Simulation summary

crystal, functional, remark, result
cubic YB₁₂(110) on orthorhombic YF₃(010), r2SCAN+rVV10, -, minimum interfacial distance 2.34 angstrom; interfacial dipole energy -0.348 eV
Fm-3m CoSi2(111) on R3m Sb2TeSe2(0001), r2SCAN+rVV10, this method failed a lab check: work of separation, work of interfacial separation 0.425 J m-2